hexagonal BN (No. 187), uniaxial [11-20] strain of +3%; rev-vdW-DF2; cell length a 2.518 Å; lattice constant c 6.475 Å; crystallographic density Dx 2.279 g/cm³; mean NN distance 1.450 Å; shortest B–neighbor distance in the first coordination shell 1.450 Å; d_max from B to its first coordination shell 1.475 Å [expt.: unstrained BN (cubic (β), F-43m): density = 3480 kg/m³; unstrained BN (α, hexagonal, P-6m2): a = 2.504, c = 6.661 Å]
monoclinic Ta3VO10 (No. 6), -1.5% biaxial strain parallel to (001); r²SCAN; cell length a 3.835 Å; length of lattice vector b 3.733 Å; lattice constant c 12.88 Å; crystallographic density Dx 6.786 g/cm³; mean NN distance 1.857 Å; shortest O–neighbor distance in the first coordination shell 1.608 Å